HSE06 on r2SCAN geometries run on InP [F-43m], S on P's site at the P core of the 90° Shockley partial, Burgers vector 1/6⟨112⟩, line along ⟨110⟩, glide plane (111), core structure: glide set, with the double-period reconstruction, one defect per 16.7 Å of line (remark: the same calculation in r2SCAN missed its lab check in Si; only the best place tried, as it's hardly bound or is repelled; includes the potential of a charged line, which depends on the cell) finished: segregation energy to the dislocation for charge state +1, sign chosen so that positive means attraction = -0.01 eV
HSE06 on r2SCAN geometries run on silicon carbide [P63mc, #186], Cl on the C sublattice at the Si-terminated core of the Frank partial dislocation of vacancy character, 4H, 1/4[0001] Burgers vector, ⟨11-20⟩ line, (0001) fault, lowest core configuration found, one defect per 12.3 Å of dislocation line (remark: the same calculation in r2SCAN missed its lab check in Si; an electronic state is unsure) finished: binding energy to the dislocation (positive = attractive) at a Fermi level 0.59 eV above the VBM = 1.72 eV, binding energy to the dislocation (positive = attractive) at a Fermi level 2.27 eV above the VBM = 3.73 eV
dielectric-dependent r2SCAN hybrid on r2SCAN geometries run on Si [Fd-3m], interstitial Mn at the Frank partial of interstitial type, Burgers vector 1/3⟨111⟩, line along ⟨110⟩, fault plane (111), core structure: 5/7 ring, with every atom fourfold, one defect per 15.4 Å of line (remark: the same calculation in r2SCAN missed its lab check) finished: segregation energy to the dislocation for charge state +1, sign chosen so that positive means attraction = 0.74 eV
r2SCAN run on gallium arsenide [F-43m, #216], V_Ga at the As core of the perfect 60° dislocation, Burgers vector 1/2⟨110⟩, line along ⟨110⟩, glide plane (111), core structure: glide set, with a 5/7 ring and a single period, one defect per 16.0 Å of line (remark: this method missed its lab check in Si) finished: segregation energy to the dislocation for charge state 0, sign chosen so that positive means attraction = 2.22 eV